DFT results

According to HSE06, the neutral point defect Si_{Sn} (next to 3 C and 1 Si) in Sn2Si9C in P3m1 (36-atom simulation cell) has an electronic density of states near the Fermi level (within about 0.4 eV) of 0.111 states/eV per atom.

At the WC level, Cu2Nb in Immm shows an electronic density of states near the Fermi level (within about 0.4 eV) of 0.542 states/eV per atom.

At the HSE12s level, rocksalt scandium monosulphide shows an electronic density of states near the Fermi level (within about 0.4 eV) of 0.428 states/eV per atom.

At the vdW-DF2 level, CaNiGe in P4/nmm shows an electronic density of states near the Fermi level (within about 0.4 eV) of 0.834 states/eV per atom.

According to HSE12s, the point defect Cd_{Zn} in ZnIrMg6 in I4/mmm (1 out of 9) has an electronic density of states near the Fermi level (within about 0.4 eV) of 0.261 states/eV per atom.

According to MS0, a neutral Ag-on-Al antisite (site 2 of 3) in YAg7Al5 in C2 (26-atom cell) has an electronic density of states near the Fermi level (within about 0.4 eV) of 0.315 states/eV per atom.

At the v2-sregTM level, the point defect Cl_{O} (next to 2 Zr) in TaZr2Ba3O9 in P-3m1 (1 out of 18) shows an electronic density of states near the Fermi level (within about 0.4 eV) of 0.221 states/eV per atom.

At the r2SCAN level, the point defect Ca_{Sr} in Ni4Sr3Sb4 in I-42m (1 out of 9) shows an electronic density of states near the Fermi level (within about 0.4 eV) of 0.616 states/eV per atom.

At the MGGAC level, Ta4NbW5 in P4/mmm shows an electronic density of states near the Fermi level (within about 0.4 eV) of 0.747 states/eV per atom.

At the PBEsol level, the neutral point defect Si_{Mo} in Mo2Si3C5 in Cm (30-atom simulation cell) shows an electronic density of states near the Fermi level (within about 0.4 eV) of 0.315 states/eV per atom.

According to rev-vdW-DF2, the point defect Ag_{In} (8-fold site) in In9Mg2Sr3 in C2/m (1 out of 18) has an electronic density of states near the Fermi level (within about 0.4 eV) of 0.360 states/eV per atom.

According to r2SCAN, the neutral point defect V_{Rh} (site 2 of 4) in Cu2Rh4B3 in Amm2 (36-atom simulation cell) has an electronic density of states near the Fermi level (within about 0.4 eV) of 0.293 states/eV per atom.

According to HSEsol, the neutral point defect V_{Yb} in C15 Rh2Yb (24-atom simulation cell) has an electronic density of states near the Fermi level (within about 0.4 eV) of 0.890 states/eV per atom, a spin polarization near E_F of -1.77 % and a largest atomic spin magnetic moment of 0.978 Bohr magnetons.

According to r2SCAN, Fe2Gd in Fd-3m has an electronic density of states near the Fermi level (within about 0.4 eV) of 0.908 states/eV per atom, a spin polarization near E_F of -59.28 % and a largest atomic spin magnetic moment of 6.545 Bohr magnetons.

At the HSE06 level, the point defect Ge_{Sb} in Ni6SiSb in P4/mmm (1 out of 4) shows an electronic density of states near the Fermi level (within about 0.4 eV) of 0.311 states/eV per atom.

At the TM level, the neutral point defect V_{Ta} in PtTa in P4/nmm (32-atom simulation cell) shows an electronic density of states near the Fermi level (within about 0.4 eV) of 0.557 states/eV per atom.

At the HSE06 level, Ir6VNb in P-6m2 shows an electronic density of states near the Fermi level (within about 0.4 eV) of 0.305 states/eV per atom, a Hill-averaged shear modulus G_H of 214.5 GPa, a polycrystalline Young's modulus (Hill) of 537.5 GPa, a maximum zone-centre vibrational frequency of the computational cell of 231.8 1/cm, a Poisson's ratio (Hill) of 0.253 and a longitudinal sound velocity v_l (polycrystalline) of 5.828 km s⁻¹.

At the PBEsol level, the neutral point defect V_{Ca} (site 1 of 2) in ZnCaGe in P-6m2 (36-atom simulation cell) (remark: doubtful: the average over energy may be far from the value at the Fermi level itself, and can even change the other way) shows an electronic density of states near the Fermi level (within about 0.4 eV) of 0.328 states/eV per atom.

At the OFR2 level, a neutral Lu vacancy (5-fold site) in Lu4B3C4 in P2/m (44-atom cell) shows an electronic density of states near the Fermi level (within about 0.4 eV) of 0.234 states/eV per atom.

According to r2SCAN+SOC, FeMnB8 in P2/m has an electronic density of states near the Fermi level (within about 0.4 eV) of 0.208 states/eV per atom, a largest atomic spin magnetic moment of 0.724 Bohr magnetons, a maximum absolute m_orb over all atomic sites of 0.001 Bohr magnetons and an E_mix (ref. MnB4 and FeB4, both Pnnm) of -3.239 meV/atom.

At the HSE06 level, Sc2Ag3 in I4/mmm shows an electronic density of states near the Fermi level (within about 0.4 eV) of 0.477 states/eV per atom.

According to SCAN, ReRa2AgS6 in Fm-3m has an electronic density of states near the Fermi level (within about 0.4 eV) of 0.713 states/eV per atom.

At the r2SCAN level, the neutral point defect V_{Y} in SnYLa2 in P4/mmm (32-atom simulation cell) shows an electronic density of states near the Fermi level (within about 0.4 eV) of 1.177 states/eV per atom.

According to LDA, Zn2Au2LaBa in P-3m1 has an electronic density of states near the Fermi level (within about 0.4 eV) of 0.739 states/eV per atom.